formula & case & method & remark & energy relative to AbA BaB stacking [meV per unit cell] & interlayer spacing between the facing atomic planes [Å] \\
\hline
bilayer of H-WSTe (S-W-Te from the bottom) on MoSe2 midway between AbA BaB and AbA CbC stacking & sites lettered from the bottom, anions in capitals, strained to a common lattice & optB86b-vdW & not checked against measurements; sensitive to the choice of valence shells & 18.95 & 3.206 \\